formula, space group, system, theory, remark, result, experiment
LuLiSTe, "R-3m, rhombohedral", -, mBJ, -, calculated direct band gap 3.421 eV, -
ScCoIr2B2, Cccm, -1% biaxial strain in the (010) plane, DFT-LDA, -, mean density of states in a window of roughly ±0.4 eV centred on E_F 0.481 states/eV per atom, -
Na2In2Se3Te, C2, -, DD-PBE0, -, calculated E_gap 2.62 eV, -
Zn, "R-3m, rhombohedral", -, HISS, -, mean density of states in a window of roughly ±0.2 eV centred on E_F 0.224 states/eV per atom; average Fermi velocity 14.51 10⁵ m/s, -
La₅C, "R-3m, rhombohedral", -, DFT (PBEsol), -, bulk modulus 31 GPa, -
Na₂YScS₄, "P-3m1, trigonal", -, LDA (VWN), doubtful, harmonic mean of the directional hole effective masses 0.710 m_0, -
BaHSI, P63mc, -, MS0, -, volume 34.5 A^3/atom, -
PdAgC₂, "P6₃/mmc, hexagonal", -, r2SCAN meta-GGA, -, mean density of states in a window of roughly ±0.2 eV centred on E_F 0.477 states/eV per atom, -
ordered Hf₀.₅Ti₁.₅CN, "Pmmm, orthorhombic", -, r2SCAN meta-GGA, -, intrinsic resistivity at 300 K 21.8 micro-ohm cm, -
MgGeN₂, "R-3m, rhombohedral", (10-10) in-plane biaxial strain of +1.5%, N12, -, strain-induced change in total energy 5.447 meV atom⁻¹; mean in-plane stress σ_∥ (positive = tensile) 6.388 GPa, -
RbS₃Br, "R3m, rhombohedral", -, DFT-LDA, -, volume 29.3 A^3/atom, -
InAl2GaSb4, I-4, -, PBEsol+D3, -, harmonic mean of the directional hole effective masses 0.093 m_0, -
MgLaY, "Cmcm, orthorhombic", -, HSE03+SOC, -, mean density of states in a window of roughly ±0.2 eV centred on E_F 0.930 states/eV per atom, -
Co₅Al₄Ge, "P4/mmm, tetragonal", -, r2SCAN meta-GGA, -, lowest ω_opt(Γ) (< 0 if imaginary) 93.57 cm^-1, -
Cu3AuZn4, P4/mmm, on the lattice of Pt3AuZn4, WC, -, mean density of states in a window of roughly ±0.2 eV centred on E_F 0.280 states/eV per atom, -
zinc-blende InP, "F-43m, cubic", strained +3.6% in shear between [001] and [110], GFN1-xTB (tight binding), -, lowest ω_opt(Γ) (< 0 if imaginary) 329.0 cm^-1, -
Y₃AlN, "Pm-3m, cubic", -, r2SCAN meta-GGA, -, bulk modulus 94 GPa, -
In₃TiAl₂Sb₆, "Pmm2, orthorhombic", -, HSE06 hybrid DFT, doubtful, calculated E_gap 0.83 eV, -
Mg3Zn2Se2Te3, R3m, -, DFT (PBEsol), -, calculated direct band gap 0.873 eV, -
SrTiO₃, "R3c, rhombohedral", -, r2SCAN meta-GGA, -, ρ 5.098 g/cm^3; average nearest-neighbor distance 2.057 Å; a 5.529 Å; lattice constant c 13.54 Å; mean distance between the strontium site and the 6 closest atoms 2.685 Å, SrTiO3 (Pm-3m): density 5110 kg/m³ (298 K)
CaAl₂Te₂Se₂, "Pnc2, orthorhombic", lattice parameters set to SrAl₂Te₂Se₂ values, HSE06 hybrid DFT, -, calculated E_gap 2.82 eV, -
α-SrSiO3, C2/c, +1.2% biaxial strain in the (001) plane, DFT-LDA, -, calculated direct band gap 4.620 eV, -
ZrWB₄, "Immm, orthorhombic", -, HSE06 hybrid DFT, -, calculated E_gap 0.00 eV, -
CrGa2O4, P-3m1, -, r2SCAN+rVV10, -, lowest ω_opt(Γ) (< 0 if imaginary) 50.58 cm^-1, -